Relaxed structures from a DFT study of these cases:
- a 2-atom Mg cluster on bare GaAs(110)
- a single Mg adatom on bare GaAs(110)
- a 3-atom Mg cluster on bare GaAs(110)
- a 4-atom Mg cluster on bare GaAs(110)
- a 5-atom Mg cluster on bare GaAs(110)
- a 6-atom Mg cluster on bare GaAs(110)

They can include metastable forms and reference structures, such as a clean host or a free molecule. Learned potentials proposed many of the starting structures, and made any amorphous part.

A slab (As30Ga30Mg), relaxed in r2SCAN+rVV10 with the first 24 atoms held:
61
Lattice="11.9803 0 0 0 11.2952 0 0 0 27" pbc="T T F"
As 1.997 1.584 2
As 5.99 1.584 2
As 9.984 1.584 2
As 1.997 7.231 2
As 5.99 7.231 2
As 9.984 7.231 2
Ga 0 0.396 2.671
Ga 3.993 0.396 2.671
Ga 7.987 0.396 2.671
Ga 0 6.044 2.671
Ga 3.993 6.044 2.671
Ga 7.987 6.044 2.671
Ga 1.997 2.787 4.159
Ga 5.99 2.787 4.159
Ga 9.984 2.787 4.159
As 0 4.21 4.238
As 3.993 4.21 4.238
As 7.987 4.21 4.238
Ga 1.997 8.434 4.159
Ga 5.99 8.434 4.159
Ga 9.984 8.434 4.159
As 0 9.858 4.238
As 3.993 9.858 4.238
As 7.987 9.858 4.238
Ga 7.985 0.012 6.223
As 1.995 1.444 6.246
As 5.975 1.428 6.228
As 9.995 1.428 6.228
Ga 0.004 5.645 6.236
Ga 3.986 5.646 6.236
Ga 7.985 5.634 6.224
As 1.995 7.088 6.24
As 5.989 7.068 6.223
As 9.982 7.067 6.222
Ga 0.003 11.288 6.243
Ga 3.987 11.288 6.244
As 7.986 4.098 8.152
As 4.022 4.215 8.236
As 11.951 4.213 8.235
Ga 6.052 8.504 8.219
Ga 9.92 8.504 8.218
Ga 1.997 2.811 8.325
Ga 1.996 8.479 8.285
As 4.009 9.877 8.265
As 11.963 9.876 8.264
As 7.986 9.991 8.252
Ga 5.985 2.69 8.357
Ga 9.987 2.69 8.357
Ga 7.987 5.891 9.688
Ga 4.022 0.435 9.847
Ga 11.951 0.436 9.846
Ga 0.067 6.038 9.799
Ga 3.926 6.038 9.802
Ga 7.988 0.048 10.427
As 6.049 7.157 10.363
As 9.926 7.156 10.361
As 1.997 1.6 10.468
As 6.017 1.573 10.517
As 9.958 1.574 10.518
As 1.996 7.303 10.498
Mg 7.987 8.886 11.252

A slab (As30Ga30Mg), relaxed in r2SCAN+rVV10 with the first 24 atoms held:
61
Lattice="11.9803 0 0 0 11.2952 0 0 0 27" pbc="T T F"
As 1.997 1.584 2
As 5.99 1.584 2
As 9.984 1.584 2
As 1.997 7.231 2
As 5.99 7.231 2
As 9.984 7.231 2
Ga 0 0.396 2.671
Ga 3.993 0.396 2.671
Ga 7.987 0.396 2.671
Ga 0 6.044 2.671
Ga 3.993 6.044 2.671
Ga 7.987 6.044 2.671
Ga 1.997 2.787 4.159
Ga 5.99 2.787 4.159
Ga 9.984 2.787 4.159
As 0 4.21 4.238
As 3.993 4.21 4.238
As 7.987 4.21 4.238
Ga 1.997 8.434 4.159
Ga 5.99 8.434 4.159
Ga 9.984 8.434 4.159
As 0 9.858 4.238
As 3.993 9.858 4.238
As 7.987 9.858 4.238
As 1.996 1.441 6.241
As 5.99 1.42 6.222
As 9.982 1.42 6.222
Ga 0.004 5.64 6.244
Ga 3.988 5.64 6.244
Ga 7.986 5.659 6.222
As 1.996 7.091 6.246
As 5.976 7.075 6.228
As 9.995 7.075 6.228
Ga 0.005 11.294 6.235
Ga 3.987 11.294 6.236
Ga 7.986 11.282 6.224
Ga 6.054 2.856 8.218
Ga 9.92 2.856 8.218
As 7.987 9.745 8.152
As 4.023 9.862 8.235
As 11.951 9.861 8.234
Ga 1.997 2.833 8.286
As 4.01 4.229 8.266
As 11.963 4.229 8.265
As 7.987 4.344 8.253
Ga 1.996 8.459 8.325
Ga 5.987 8.337 8.357
Ga 9.987 8.337 8.357
Ga 7.988 0.243 9.688
Ga 0.069 0.39 9.8
Ga 3.926 0.391 9.8
Ga 4.023 6.084 9.847
Ga 11.951 6.084 9.847
As 6.049 1.508 10.362
As 9.927 1.508 10.362
Ga 7.987 5.698 10.433
As 1.997 1.655 10.498
As 1.997 7.249 10.467
As 6.016 7.223 10.518
As 9.958 7.224 10.518
Mg 7.987 3.237 11.241

A slab (As30Ga30Mg), relaxed in PBEsol with the first 24 atoms held:
61
Lattice="11.9803 0 0 0 11.2952 0 0 0 27" pbc="T T F"
As 1.997 1.584 2
As 5.99 1.584 2
As 9.984 1.584 2
As 1.997 7.231 2
As 5.99 7.231 2
As 9.984 7.231 2
Ga 0 0.396 2.671
Ga 3.993 0.396 2.671
Ga 7.987 0.396 2.671
Ga 0 6.044 2.671
Ga 3.993 6.044 2.671
Ga 7.987 6.044 2.671
Ga 1.997 2.787 4.159
Ga 5.99 2.787 4.159
Ga 9.984 2.787 4.159
As 0 4.21 4.238
As 3.993 4.21 4.238
As 7.987 4.21 4.238
Ga 1.997 8.434 4.159
Ga 5.99 8.434 4.159
Ga 9.984 8.434 4.159
As 0 9.858 4.238
As 3.993 9.858 4.238
As 7.987 9.858 4.238
Ga 7.987 0.018 6.219
As 5.976 1.434 6.234
As 9.998 1.434 6.234
Ga 0.006 5.65 6.238
Ga 3.988 5.65 6.238
Ga 7.987 5.637 6.228
As 1.997 7.095 6.245
As 5.992 7.074 6.228
As 9.983 7.074 6.228
Ga 0.005 11.29 6.246
Ga 3.989 11.29 6.246
As 1.997 1.448 6.25
As 7.987 4.096 8.16
As 4.024 4.213 8.238
As 11.951 4.213 8.238
Ga 6.056 8.498 8.237
Ga 9.918 8.498 8.237
Ga 1.997 2.809 8.334
Ga 1.997 8.479 8.295
As 4.013 9.877 8.27
As 11.961 9.877 8.27
As 7.987 9.999 8.257
Ga 5.984 2.686 8.37
Ga 9.99 2.687 8.37
Ga 7.987 5.909 9.687
Ga 4.018 0.444 9.842
Ga 11.956 0.444 9.843
Ga 0.075 6.054 9.793
Ga 3.918 6.054 9.792
Ga 7.987 0.078 10.396
As 6.044 7.164 10.385
As 9.93 7.164 10.385
As 1.997 1.615 10.488
As 6.011 1.584 10.546
As 9.963 1.584 10.545
As 1.997 7.325 10.516
Mg 7.987 8.914 11.242

A slab (As30Ga30Mg), relaxed in rev-vdW-DF2 with the first 24 atoms held:
61
Lattice="11.9803 0 0 0 11.2952 0 0 0 27" pbc="T T F"
As 1.997 1.584 2
As 5.99 1.584 2
As 9.984 1.584 2
As 1.997 7.231 2
As 5.99 7.231 2
As 9.984 7.231 2
Ga 0 0.396 2.671
Ga 3.993 0.396 2.671
Ga 7.987 0.396 2.671
Ga 0 6.044 2.671
Ga 3.993 6.044 2.671
Ga 7.987 6.044 2.671
Ga 1.997 2.787 4.159
Ga 5.99 2.787 4.159
Ga 9.984 2.787 4.159
As 0 4.21 4.238
As 3.993 4.21 4.238
As 7.987 4.21 4.238
Ga 1.997 8.434 4.159
Ga 5.99 8.434 4.159
Ga 9.984 8.434 4.159
As 0 9.858 4.238
As 3.993 9.858 4.238
As 7.987 9.858 4.238
As 1.997 1.449 6.289
As 5.978 1.434 6.271
As 9.996 1.434 6.271
Ga 0.006 5.643 6.274
Ga 3.988 5.643 6.274
Ga 7.987 5.633 6.26
As 1.997 7.106 6.287
As 5.992 7.087 6.27
As 9.983 7.087 6.27
Ga 0.005 11.274 6.287
Ga 3.989 11.274 6.287
Ga 7.987 11.288 6.27
As 7.987 4.101 8.217
As 4.025 4.215 8.302
As 11.949 4.215 8.302
Ga 6.061 8.487 8.328
Ga 9.913 8.487 8.328
Ga 5.987 2.67 8.446
Ga 9.987 2.67 8.446
Ga 1.997 2.793 8.412
Ga 1.997 8.466 8.386
As 4.014 9.887 8.352
As 11.96 9.887 8.352
As 7.987 10.013 8.359
Ga 7.987 5.874 9.823
Ga 0.079 6.019 9.936
Ga 3.914 6.019 9.936
Ga 4.019 0.434 9.993
Ga 11.955 0.434 9.994
As 6.044 7.161 10.52
As 9.929 7.161 10.52
Ga 7.987 0.075 10.556
As 1.997 1.645 10.627
As 6.015 1.622 10.675
As 9.959 1.621 10.675
As 1.997 7.33 10.656
Mg 7.987 8.906 11.428

A slab (As30Ga30Mg2), relaxed in r2SCAN+rVV10 with the first 24 atoms held:
62
Lattice="11.9803 0 0 0 11.2952 0 0 0 27" pbc="T T F"
As 1.997 1.584 2
As 5.99 1.584 2
As 9.984 1.584 2
As 1.997 7.231 2
As 5.99 7.231 2
As 9.984 7.231 2
Ga 0 0.396 2.671
Ga 3.993 0.396 2.671
Ga 7.987 0.396 2.671
Ga 0 6.044 2.671
Ga 3.993 6.044 2.671
Ga 7.987 6.044 2.671
Ga 1.997 2.787 4.159
Ga 5.99 2.787 4.159
Ga 9.984 2.787 4.159
As 0 4.21 4.238
As 3.993 4.21 4.238
As 7.987 4.21 4.238
Ga 1.997 8.434 4.159
Ga 5.99 8.434 4.159
Ga 9.984 8.434 4.159
As 0 9.858 4.238
As 3.993 9.858 4.238
As 7.987 9.858 4.238
Ga 3.999 0.026 6.223
Ga 11.977 0 6.242
As 1.992 1.438 6.243
As 6.011 1.428 6.219
As 9.988 1.439 6.243
Ga 3.996 5.639 6.228
Ga 8.017 5.631 6.24
Ga 11.975 5.625 6.247
As 1.996 7.06 6.208
As 6.007 7.052 6.214
As 9.998 7.083 6.241
Ga 8.003 11.283 6.25
As 4.008 4.147 8.184
As 7.987 4.187 8.234
As 11.976 4.169 8.246
Ga 2.022 8.506 8.176
Ga 6.031 8.514 8.179
As 4.02 9.936 8.231
Ga 6.008 2.698 8.333
Ga 9.935 8.499 8.269
As 11.976 9.883 8.265
As 7.994 9.976 8.293
Ga 2.01 2.723 8.367
Ga 9.964 2.705 8.381
Ga 4.009 5.965 9.716
Ga 8.061 6.021 9.774
Ga 11.831 6.012 9.767
Ga 11.97 0.418 9.877
Ga 4.094 0.224 10.206
As 1.978 7.13 10.315
Ga 8.013 0.043 10.433
As 5.992 7.191 10.357
As 2.025 1.543 10.526
As 9.966 1.544 10.541
As 6.047 1.624 10.475
As 9.959 7.309 10.49
Mg 3.258 9.193 11.264
Mg 6.269 9.736 11.474

A slab (As30Ga30Mg2, net moment 2 μB), relaxed in r2SCAN+rVV10 with the first 24 atoms held:
62
Lattice="11.9803 0 0 0 11.2952 0 0 0 27" pbc="T T F"
As 1.997 1.584 2
As 5.99 1.584 2
As 9.984 1.584 2
As 1.997 7.231 2
As 5.99 7.231 2
As 9.984 7.231 2
Ga 0 0.396 2.671
Ga 3.993 0.396 2.671
Ga 7.987 0.396 2.671
Ga 0 6.044 2.671
Ga 3.993 6.044 2.671
Ga 7.987 6.044 2.671
Ga 1.997 2.787 4.159
Ga 5.99 2.787 4.159
Ga 9.984 2.787 4.159
As 0 4.21 4.238
As 3.993 4.21 4.238
As 7.987 4.21 4.238
Ga 1.997 8.434 4.159
Ga 5.99 8.434 4.159
Ga 9.984 8.434 4.159
As 0 9.858 4.238
As 3.993 9.858 4.238
As 7.987 9.858 4.238
Ga 3.998 0.023 6.223
Ga 7.999 0.011 6.238
Ga 11.976 0.011 6.239
As 1.995 1.443 6.235
As 6.002 1.442 6.234
Ga 4 5.624 6.235
As 1.996 7.039 6.199
As 6.005 7.04 6.2
As 9.991 7.08 6.238
As 9.988 1.447 6.255
Ga 8.02 5.616 6.251
Ga 11.963 5.616 6.252
Ga 2.012 8.496 8.149
As 3.995 4.186 8.233
Ga 5.977 8.496 8.152
As 0.005 9.902 8.239
As 7.986 9.905 8.242
As 3.995 9.96 8.232
Ga 1.997 2.73 8.348
Ga 6 2.731 8.346
As 8 4.179 8.259
As 11.969 4.172 8.257
Ga 9.984 8.484 8.27
Ga 9.987 2.683 8.416
Ga 3.987 6.038 9.747
Ga 8.076 6.042 9.77
Ga 11.881 6.038 9.764
Ga 0.015 0.164 10.168
Ga 7.975 0.167 10.165
Ga 3.991 0.207 10.277
As 1.967 7.21 10.341
As 6.005 7.21 10.346
As 1.991 1.604 10.502
As 5.995 1.6 10.499
As 9.98 7.311 10.485
As 9.984 1.487 10.568
Mg 2.179 9.764 11.167
Mg 5.809 9.77 11.161

A slab (As30Ga30Mg2), relaxed in r2SCAN+rVV10 with the first 24 atoms held:
62
Lattice="11.9803 0 0 0 11.2952 0 0 0 27" pbc="T T F"
As 1.997 1.584 2
As 5.99 1.584 2
As 9.984 1.584 2
As 1.997 7.231 2
As 5.99 7.231 2
As 9.984 7.231 2
Ga 0 0.396 2.671
Ga 3.993 0.396 2.671
Ga 7.987 0.396 2.671
Ga 0 6.044 2.671
Ga 3.993 6.044 2.671
Ga 7.987 6.044 2.671
Ga 1.997 2.787 4.159
Ga 5.99 2.787 4.159
Ga 9.984 2.787 4.159
As 0 4.21 4.238
As 3.993 4.21 4.238
As 7.987 4.21 4.238
Ga 1.997 8.434 4.159
Ga 5.99 8.434 4.159
Ga 9.984 8.434 4.159
As 0 9.858 4.238
As 3.993 9.858 4.238
As 7.987 9.858 4.238
Ga 3.987 0.026 6.221
Ga 11.968 0 6.243
As 1.981 1.441 6.245
As 5.998 1.428 6.22
As 9.978 1.439 6.243
Ga 3.984 5.638 6.226
Ga 8.003 5.63 6.24
Ga 11.962 5.627 6.245
As 1.984 7.059 6.207
As 5.994 7.053 6.213
As 9.983 7.084 6.242
Ga 7.993 11.283 6.247
As 4.011 4.153 8.185
As 7.983 4.177 8.229
As 11.979 4.175 8.244
Ga 2.02 8.504 8.174
Ga 6.021 8.518 8.174
As 4.014 9.943 8.236
Ga 6.002 2.694 8.336
Ga 9.927 8.502 8.267
As 11.971 9.879 8.264
As 7.986 9.974 8.287
Ga 2.009 2.727 8.369
Ga 9.963 2.711 8.378
Ga 4.012 5.964 9.719
Ga 8.059 6.017 9.768
Ga 11.827 6.015 9.767
Ga 0 0.42 9.877
Ga 4.109 0.234 10.224
As 1.982 7.122 10.316
Ga 8.034 0.048 10.433
As 5.992 7.196 10.355
As 2.032 1.545 10.528
As 6.065 1.629 10.478
As 9.982 1.559 10.54
As 9.955 7.313 10.488
Mg 3.274 9.188 11.197
Mg 6.274 9.751 11.445

A slab (As30Ga30Mg2), relaxed in r2SCAN+rVV10 with the first 24 atoms held:
62
Lattice="11.9803 0 0 0 11.2952 0 0 0 27" pbc="T T F"
As 1.997 1.584 2
As 5.99 1.584 2
As 9.984 1.584 2
As 1.997 7.231 2
As 5.99 7.231 2
As 9.984 7.231 2
Ga 0 0.396 2.671
Ga 3.993 0.396 2.671
Ga 7.987 0.396 2.671
Ga 0 6.044 2.671
Ga 3.993 6.044 2.671
Ga 7.987 6.044 2.671
Ga 1.997 2.787 4.159
Ga 5.99 2.787 4.159
Ga 9.984 2.787 4.159
As 0 4.21 4.238
As 3.993 4.21 4.238
As 7.987 4.21 4.238
Ga 1.997 8.434 4.159
Ga 5.99 8.434 4.159
Ga 9.984 8.434 4.159
As 0 9.858 4.238
As 3.993 9.858 4.238
As 7.987 9.858 4.238
As 2.004 1.412 6.206
As 5.985 1.438 6.242
As 9.975 1.407 6.214
Ga 4.004 5.647 6.244
Ga 7.979 5.634 6.248
Ga 0.006 5.673 6.222
As 2.01 7.087 6.244
As 5.994 7.086 6.243
As 9.972 7.074 6.219
Ga 0.004 11.286 6.226
Ga 4.007 11.275 6.245
Ga 7.965 11.28 6.24
Ga 1.974 2.853 8.175
Ga 9.954 2.873 8.176
As 11.96 4.298 8.24
As 3.993 9.819 8.241
As 7.989 9.831 8.23
As 11.961 9.795 8.18
Ga 6.045 2.856 8.268
As 4 4.233 8.267
As 7.986 4.329 8.292
Ga 9.966 8.342 8.333
Ga 1.98 8.371 8.37
Ga 6.009 8.36 8.377
Ga 11.968 0.309 9.715
Ga 4.155 0.362 9.765
Ga 7.921 0.373 9.772
Ga 3.986 6.068 9.88
Ga 11.857 5.88 10.247
As 2.018 1.466 10.315
As 9.993 1.551 10.358
Ga 7.933 5.703 10.435
As 6.022 1.665 10.49
As 1.955 7.195 10.531
As 5.985 7.209 10.539
As 9.903 7.283 10.478
Mg 0.673 3.508 11.149
Mg 9.688 4.116 11.458

A slab (As30Ga30Mg2), relaxed in r2SCAN+rVV10 with the first 24 atoms held:
62
Lattice="11.9803 0 0 0 11.2952 0 0 0 27" pbc="T T F"
As 1.997 1.584 2
As 5.99 1.584 2
As 9.984 1.584 2
As 1.997 7.231 2
As 5.99 7.231 2
As 9.984 7.231 2
Ga 0 0.396 2.671
Ga 3.993 0.396 2.671
Ga 7.987 0.396 2.671
Ga 0 6.044 2.671
Ga 3.993 6.044 2.671
Ga 7.987 6.044 2.671
Ga 1.997 2.787 4.159
Ga 5.99 2.787 4.159
Ga 9.984 2.787 4.159
As 0 4.21 4.238
As 3.993 4.21 4.238
As 7.987 4.21 4.238
Ga 1.997 8.434 4.159
Ga 5.99 8.434 4.159
Ga 9.984 8.434 4.159
As 0 9.858 4.238
As 3.993 9.858 4.238
As 7.987 9.858 4.238
As 2.003 1.419 6.22
As 5.996 1.421 6.22
As 9.989 1.44 6.241
Ga 0.001 5.642 6.242
Ga 7.995 5.643 6.241
Ga 3.997 5.658 6.226
As 1.991 7.077 6.229
As 6.006 7.077 6.229
As 9.988 7.091 6.245
Ga 0 11.292 6.235
Ga 4 11.281 6.225
Ga 7.997 11.294 6.234
Ga 2.057 2.854 8.216
Ga 5.934 2.857 8.215
As 3.995 4.33 8.248
As 3.996 9.757 8.164
As 0.029 9.854 8.232
As 7.958 9.866 8.236
Ga 9.984 2.833 8.286
As 0.017 4.23 8.261
As 7.974 4.233 8.262
Ga 9.983 8.46 8.321
Ga 1.999 8.34 8.358
Ga 5.994 8.342 8.357
Ga 3.989 0.266 9.694
Ga 8.041 0.398 9.796
Ga 11.919 0.392 9.787
Ga 0.027 6.084 9.842
Ga 7.956 6.085 9.845
As 2.045 1.525 10.365
As 5.933 1.527 10.363
Ga 3.99 5.669 10.398
As 9.982 1.646 10.491
As 2.029 7.211 10.514
As 5.955 7.208 10.515
As 9.983 7.25 10.466
Mg 4.006 3.262 11.443
Mg 3.869 1.366 13.829

A slab (As30Ga30Mg2), relaxed in r2SCAN+rVV10 with the first 24 atoms held:
62
Lattice="11.9803 0 0 0 11.2952 0 0 0 27" pbc="T T F"
As 1.997 1.584 2
As 5.99 1.584 2
As 9.984 1.584 2
As 1.997 7.231 2
As 5.99 7.231 2
As 9.984 7.231 2
Ga 0 0.396 2.671
Ga 3.993 0.396 2.671
Ga 7.987 0.396 2.671
Ga 0 6.044 2.671
Ga 3.993 6.044 2.671
Ga 7.987 6.044 2.671
Ga 1.997 2.787 4.159
Ga 5.99 2.787 4.159
Ga 9.984 2.787 4.159
As 0 4.21 4.238
As 3.993 4.21 4.238
As 7.987 4.21 4.238
Ga 1.997 8.434 4.159
Ga 5.99 8.434 4.159
Ga 9.984 8.434 4.159
As 0 9.858 4.238
As 3.993 9.858 4.238
As 7.987 9.858 4.238
Ga 3.993 0.01 6.228
As 1.986 1.429 6.229
As 6.001 1.429 6.229
As 9.984 1.443 6.244
Ga 3.993 5.633 6.225
Ga 7.992 5.643 6.236
Ga 11.975 5.643 6.236
As 1.997 7.065 6.219
As 5.99 7.065 6.219
As 9.983 7.086 6.24
Ga 7.991 11.291 6.241
Ga 11.976 11.291 6.241
As 3.993 4.11 8.166
As 0.028 4.212 8.236
As 7.958 4.211 8.236
Ga 2.053 8.5 8.215
Ga 5.934 8.499 8.216
Ga 9.983 2.811 8.322
Ga 9.983 8.479 8.285
As 0.015 9.878 8.26
As 7.972 9.879 8.26
As 3.994 9.974 8.25
Ga 1.995 2.694 8.358
Ga 5.991 2.693 8.358
Ga 3.994 5.914 9.696
Ga 0.028 0.434 9.843
Ga 7.958 0.434 9.843
Ga 8.044 6.045 9.791
Ga 11.922 6.045 9.791
Ga 3.993 0.019 10.396
As 2.049 7.172 10.366
As 5.938 7.173 10.367
As 2.032 1.558 10.513
As 5.955 1.558 10.513
As 9.983 1.598 10.466
As 9.983 7.295 10.489
Mg 3.99 8.917 11.473
Mg 4.001 6.791 13.656

A slab (As30Ga30Mg2), relaxed in PBEsol with the first 24 atoms held:
62
Lattice="11.9803 0 0 0 11.2952 0 0 0 27" pbc="T T F"
As 1.997 1.584 2
As 5.99 1.584 2
As 9.984 1.584 2
As 1.997 7.231 2
As 5.99 7.231 2
As 9.984 7.231 2
Ga 0 0.396 2.671
Ga 3.993 0.396 2.671
Ga 7.987 0.396 2.671
Ga 0 6.044 2.671
Ga 3.993 6.044 2.671
Ga 7.987 6.044 2.671
Ga 1.997 2.787 4.159
Ga 5.99 2.787 4.159
Ga 9.984 2.787 4.159
As 0 4.21 4.238
As 3.993 4.21 4.238
As 7.987 4.21 4.238
Ga 1.997 8.434 4.159
Ga 5.99 8.434 4.159
Ga 9.984 8.434 4.159
As 0 9.858 4.238
As 3.993 9.858 4.238
As 7.987 9.858 4.238
As 2.002 1.421 6.213
As 5.984 1.443 6.246
As 9.973 1.415 6.224
Ga 4.004 5.647 6.248
Ga 7.978 5.637 6.246
Ga 0.008 5.677 6.22
As 5.994 7.091 6.249
As 9.972 7.077 6.224
Ga 0.004 11.293 6.229
Ga 4.003 11.281 6.248
Ga 7.965 11.284 6.244
As 2.014 7.093 6.25
Ga 1.971 2.849 8.201
Ga 9.956 2.869 8.205
As 11.958 4.305 8.246
As 3.991 9.822 8.245
As 7.99 9.829 8.236
As 11.959 9.787 8.177
Ga 6.045 2.853 8.278
As 3.998 4.233 8.274
As 7.985 4.332 8.296
Ga 9.965 8.336 8.345
Ga 1.98 8.366 8.387
Ga 6.003 8.361 8.386
Ga 0.002 0.317 9.704
Ga 4.177 0.379 9.759
Ga 7.932 0.392 9.767
Ga 3.97 6.075 9.878
Ga 11.857 5.884 10.235
As 2.031 1.468 10.339
As 10.01 1.561 10.391
Ga 7.908 5.732 10.394
As 6.038 1.69 10.51
As 9.893 7.284 10.502
As 1.944 7.204 10.557
As 5.966 7.227 10.561
Mg 0.578 3.465 11.134
Mg 9.655 4.169 11.462

A slab (As30Ga30Mg2), relaxed in rev-vdW-DF2 with the first 24 atoms held:
62
Lattice="11.9803 0 0 0 11.2952 0 0 0 27" pbc="T T F"
As 1.997 1.584 2
As 5.99 1.584 2
As 9.984 1.584 2
As 1.997 7.231 2
As 5.99 7.231 2
As 9.984 7.231 2
Ga 0 0.396 2.671
Ga 3.993 0.396 2.671
Ga 7.987 0.396 2.671
Ga 0 6.044 2.671
Ga 3.993 6.044 2.671
Ga 7.987 6.044 2.671
Ga 1.997 2.787 4.159
Ga 5.99 2.787 4.159
Ga 9.984 2.787 4.159
As 0 4.21 4.238
As 3.993 4.21 4.238
As 7.987 4.21 4.238
Ga 1.997 8.434 4.159
Ga 5.99 8.434 4.159
Ga 9.984 8.434 4.159
As 0 9.858 4.238
As 3.993 9.858 4.238
As 7.987 9.858 4.238
As 2.006 1.435 6.259
As 9.976 1.424 6.262
As 5.987 1.456 6.288
Ga 4.001 5.631 6.287
Ga 7.976 5.616 6.294
Ga 0.003 5.654 6.271
As 2.01 7.093 6.287
As 5.991 7.091 6.286
As 9.969 7.078 6.261
Ga 0.008 11.287 6.262
Ga 4.006 11.275 6.284
Ga 7.966 11.278 6.276
As 11.961 9.791 8.237
Ga 1.965 2.842 8.294
Ga 9.957 2.852 8.29
As 11.955 4.313 8.342
As 3.994 9.825 8.309
As 7.986 9.825 8.289
Ga 6.046 2.84 8.371
As 4 4.241 8.354
As 7.991 4.339 8.391
Ga 9.966 8.32 8.421
Ga 6.005 8.34 8.462
Ga 1.984 8.353 8.458
Ga 0 0.278 9.847
Ga 4.157 0.348 9.904
Ga 7.907 0.343 9.898
Ga 3.991 6.064 10.022
Ga 11.871 5.89 10.364
As 2.015 1.483 10.478
As 9.987 1.524 10.506
Ga 7.961 5.741 10.539
As 6.025 1.682 10.649
As 9.922 7.336 10.636
As 1.963 7.241 10.682
As 5.994 7.249 10.692
Mg 0.622 3.508 11.408
Mg 9.594 4.04 11.666

A slab (As30Ga30Mg2), relaxed in PBEsol with the first 24 atoms held:
62
Lattice="11.9803 0 0 0 11.2952 0 0 0 27" pbc="T T F"
As 1.997 1.584 2
As 5.99 1.584 2
As 9.984 1.584 2
As 1.997 7.231 2
As 5.99 7.231 2
As 9.984 7.231 2
Ga 0 0.396 2.671
Ga 3.993 0.396 2.671
Ga 7.987 0.396 2.671
Ga 0 6.044 2.671
Ga 3.993 6.044 2.671
Ga 7.987 6.044 2.671
Ga 1.997 2.787 4.159
Ga 5.99 2.787 4.159
Ga 9.984 2.787 4.159
As 0 4.21 4.238
As 3.993 4.21 4.238
As 7.987 4.21 4.238
Ga 1.997 8.434 4.159
Ga 5.99 8.434 4.159
Ga 9.984 8.434 4.159
As 0 9.858 4.238
As 3.993 9.858 4.238
As 7.987 9.858 4.238
Ga 7.991 0.001 6.238
Ga 11.975 0.001 6.238
As 1.997 1.425 6.226
As 5.987 1.424 6.226
As 9.983 1.444 6.244
Ga 7.99 5.644 6.245
Ga 11.974 5.644 6.244
Ga 3.991 5.664 6.223
As 1.983 7.083 6.236
As 6 7.083 6.235
As 9.982 7.096 6.249
Ga 3.992 11.283 6.231
Ga 2.058 2.849 8.233
Ga 5.927 2.848 8.234
As 3.993 9.755 8.174
As 0.03 9.86 8.239
As 7.957 9.858 8.238
Ga 9.983 2.83 8.293
As 0.017 4.23 8.265
As 7.968 4.229 8.265
As 3.993 4.338 8.255
Ga 9.984 8.458 8.331
Ga 1.993 8.338 8.372
Ga 5.994 8.338 8.372
Ga 3.993 0.282 9.698
Ga 8.054 0.411 9.785
Ga 11.918 0.412 9.785
Ga 0.025 6.089 9.839
Ga 7.963 6.089 9.838
As 2.046 1.538 10.391
As 5.942 1.533 10.388
Ga 3.995 5.704 10.369
As 9.985 1.669 10.508
As 2.025 7.217 10.542
As 5.964 7.219 10.541
As 9.984 7.261 10.484
Mg 4.011 3.293 11.415
Mg 3.859 1.41 13.747

A slab (As30Ga30Mg2), relaxed in rev-vdW-DF2 with the first 24 atoms held:
62
Lattice="11.9803 0 0 0 11.2952 0 0 0 27" pbc="T T F"
As 1.997 1.584 2
As 5.99 1.584 2
As 9.984 1.584 2
As 1.997 7.231 2
As 5.99 7.231 2
As 9.984 7.231 2
Ga 0 0.396 2.671
Ga 3.993 0.396 2.671
Ga 7.987 0.396 2.671
Ga 0 6.044 2.671
Ga 3.993 6.044 2.671
Ga 7.987 6.044 2.671
Ga 1.997 2.787 4.159
Ga 5.99 2.787 4.159
Ga 9.984 2.787 4.159
As 0 4.21 4.238
As 3.993 4.21 4.238
As 7.987 4.21 4.238
Ga 1.997 8.434 4.159
Ga 5.99 8.434 4.159
Ga 9.984 8.434 4.159
As 0 9.858 4.238
As 3.993 9.858 4.238
As 7.987 9.858 4.238
As 1.997 1.437 6.267
As 5.988 1.436 6.267
As 9.983 1.455 6.287
Ga 3.992 5.641 6.273
Ga 7.99 5.63 6.285
Ga 11.974 5.63 6.285
As 1.985 7.084 6.273
As 6 7.084 6.273
As 9.982 7.099 6.288
Ga 3.993 11.278 6.262
Ga 7.992 11.288 6.275
Ga 11.975 11.288 6.275
As 3.993 9.758 8.23
Ga 2.063 2.838 8.321
Ga 5.922 2.838 8.321
As 0.018 4.24 8.346
As 7.967 4.239 8.346
As 0.031 9.862 8.305
As 7.956 9.861 8.304
Ga 9.983 2.819 8.384
As 3.993 4.354 8.355
Ga 9.983 8.441 8.413
Ga 1.995 8.32 8.451
Ga 5.991 8.321 8.45
Ga 3.992 0.251 9.826
Ga 8.056 0.379 9.929
Ga 11.916 0.382 9.927
Ga 0.027 6.079 9.989
Ga 7.96 6.079 9.989
As 2.048 1.537 10.522
As 5.94 1.533 10.519
Ga 3.994 5.688 10.537
As 9.985 1.675 10.649
As 9.983 7.286 10.625
As 2.031 7.251 10.674
As 5.956 7.253 10.673
Mg 4.009 3.276 11.606
Mg 3.88 1.369 14.007
